PtSSe in R-3m, Rh_Pt center, 1 in 8 by r2SCAN+rVV10 -> theoretical electronic gap between occupied and empty levels 0.000 eV
KCdBiCl6 in P312, (11-20) surface, 3.5 Å film by AM05 (remark: doubtful: it includes the strain energy of another functional's geometry) -> surface formation energy 0.2 J m-2
Sc3AsTe in P2_1/m, (100) surface, 19.2 Å film by r2SCAN+SOC -> electronic DOS in a window of about ±0.2 eV centered on the Fermi energy 0.895 states/eV per atom
ZnCdHg2Te4 in Cm by Stillinger-Weber (force field) -> transverse sound velocity v_t of the polycrystalline aggregate 1.567 km s⁻¹, θ_D^el 164.3 K